When antimony at the Σ17 (530)[001] symmetric tilt boundary of bcc Mo (0.87 nm² per solute atom) is calculated with r²SCAN (remark: this method missed its lab check), the segregation energy at the preferred site with respect to the substitutional position in bulk Mo (negative = exothermic) is -0.87 eV.

When the reaction RuCp2* + H* → Ru(Cp)* + CpH* on Al-terminated RuAl(100) precovered with 16.1 H per nm² (1.61 nm² cell) is calculated with optB88-vdW//rev-vdW-DF2 (remark: the same calculation in rev-vdW-DF2 missed its lab check on clean surfaces' barriers; the layer rearranges into a higher form than its reference, and a lower one may exist; DFT didn't follow the whole path), the E_act vs. separately adsorbed reactants is 1.59 eV.

We ran PBEsol on r²SCAN geometries on an extra Sb atom in amorphous Ru72B28 (relaxed from the largest voids, mean over sites) (remark: not checked against measurements; a learned potential made the glass; other atoms move most in some hops) and found that its E_sol at the saddle point of the easiest hop, referenced to bulk Sb is 3.06 eV.

When an extra Mg atom in amorphous Na2Si2O5 (charge 0, mean over cells' lowest sites) is calculated with HSE06 on r²SCAN geometries (remark: not checked against measurements; a learned potential made the glass), the solution energy relative to a free Mg atom is -1.44 eV.